Calculated properties

## 2H delafossite YCuO₂, shear strain of +3.6% between the [112̄0] and [11̄00] directions
GLLB-SC results
calculated lowest direct bandgap: 4.923 eV